Computed values

## clean AlN (11-20) facet, reaction Si (adatom) + Al (top layer) → Si (top layer) + Al (adatom) (an adatom's exchange into the top layer), periodic surface cell, 1.07 nm²
rev-vdW-DF2//r²SCAN+rVV10 results
remark: not checked against measurements
reaction energy: -0.38 eV

## the reaction MoO2Cl2* + SiCl3* → MoO2Cl* + SiCl4* on Si-terminated Mo3Si(110)
RPBE//rev-vdW-DF2 results
remark: this method puts whole depositions too far uphill
reaction energy (each species adsorbed separately): 0.19 eV

## amorphous Si3N4 with 4.3 NH2 and 4.3 NH per nm², reaction [C7H5O2]* + MoO2Cl2 → Cl* + [C7H5O2]MoO2Cl at a full inhibitor layer of benzoic acid (bound by PhCOOH + NH2* → C7H5O2* + NH3; 4.3 per nm²), 1.16 nm² cell
r²SCAN+rVV10 results
remark: not checked against measurements; its edge-sharing tetrahedra may be unusually reactive; one patch of a glass that a learned potential made; the slab has a lower form
reaction energy (from the separated reactants to the adsorbed products): 0.34 eV
reaction energy (from the separated reactants to the separated products): 0.57 eV

## breakdown of IrO(CH2CHCH2) already adsorbed on iridium (211) into IrO* and CH2CHCH2*
optB88-vdW//rev-vdW-DF2 results
remark: this method puts whole depositions too far uphill
reaction energy (each species adsorbed separately): -1.03 eV

## Ru(0001) (clean surface), reaction benzotriazole → C6H5N3* (with its ring open), simulation cell cross-section 1.01 nm²
rev-vdW-DF2//r²SCAN+rVV10 results
remark: not checked against measurements
reaction energy (from the separated reactants to the adsorbed products, with the surface annealed): -4.07 eV

## the reaction Rh(CH2CHCH2)(CO)* → Rh(CH2CHCH2)* + CO* on Rh(111)
optB88-vdW//rev-vdW-DF2 results
remark: this method puts whole depositions too far uphill
reaction energy (each species adsorbed separately): 0.13 eV

## Si(100)-(2×1), with one H on each dimer atom, etch step F2(g) → F (on a further Si and a further Si) + F (on the site's own Si), with the surface's Si-Si parted (the first reaction of F2 near the Si-Si dimer bond of (*Si)2(*SiH)SiH), 1.18 nm² cell
r²SCAN+rVV10 results
remark: not checked against measurements
reaction energy (from the separated reactants to the product): -5.95 eV

## methylated amorphous SiO2 (a model of SiOCH), with 2.8 Si-CH3 and 1.4 OH per nm², reaction BuNH2 → C4H10N* + H* (by N-H scission, opening one of the surface's Si-O bonds; BuNH2 = butylamine), 1.45 nm² cell
r²SCAN+rVV10 results
remark: not checked against measurements; one patch of a glass that a learned potential made; the slab may have a lower form
reaction energy (from the separated reactants to the adsorbed products): -0.51 eV

## reaction Ni(tmeda)* → Ni(CH3N(CH2)CH2CH2N(CH3)CH3)* + H* on Ni/Si-terminated NiSi(111), tmeda: tetramethylethylenediamine
rev-vdW-DF2 results
remark: this method puts whole depositions too far uphill
reaction energy (each species adsorbed separately): -0.32 eV

## the reaction MoHCp(CO)3* + H* → MoH(CO)3* + CpH* on Mo(110)
r²SCAN+rVV10//rev-vdW-DF2 results
remark: this method puts whole depositions too far uphill
reaction energy (each species adsorbed separately): 0.38 eV

## reaction Ni(EtCp)* → Ni* + (EtCp)* on Si-terminated NiSi2(111)
RPBE//rev-vdW-DF2 results
remark: this method puts whole depositions too far uphill
reaction energy (each species adsorbed separately): 0.17 eV

## native oxide of Co metal (wurtzite CoO(0001) model, 5.7 bridging OH groups per nm²), reaction [C2H3O2]* + MoCl5 → Cl* + [C2H3O2]MoCl4* at a full inhibitor layer of acetic acid (bound by AcOH + OH* → C2H3O2* + H2O; 5.7 per nm²), less one molecule per cell,, simulation cell cross-section 1.40 nm²
HSE06-D3(BJ)//r²SCAN+rVV10 results
remark: not checked against measurements; other bonds change too
reaction energy (from the separated reactants to the adsorbed products): -0.47 eV

## TiN(111) terminated by a full O overlayer where the next N plane would sit, with one H per three O, reaction OH* + AcOH → OAc* + H2O (AcOH = acetic acid), simulation cell cross-section 0.93 nm²
optB88-vdW//r²SCAN+rVV10 results
remark: not checked against measurements
reaction energy (from the separated reactants to the adsorbed products): -0.67 eV
reaction energy (from the separated reactants to the separated products): 0.11 eV
desorption energy of the gaseous product: 0.77 eV

## Si-substituted GaN(0001) (one Si at the closest equivalent top-layer position with no bond to the reaction site, surface otherwise H-covered), reaction CH3* + H* → CH4(g) (recombinative desorption) at two neighbouring top atoms (Ga-CH3 and Ga-H), three out of four top-layer atoms carry H, 1.05 nm² simulation cell
RPBE//r²SCAN+rVV10 results
remark: not checked against measurements; its electronic state is in doubt
reaction energy (to the separated products): 1.27 eV

## elementary step CH3C(CH2)N* + * → CH3C(CH)N* + H* on W(110)
rev-vdW-DF2 results
remark: not checked against measurements
reaction energy (each species adsorbed separately): -0.54 eV

## the reaction COH* → OH* + C* on Al/Co-terminated CoAl(110)
RPBE//rev-vdW-DF2 results
remark: not checked against measurements
reaction energy (each species adsorbed separately): 0.13 eV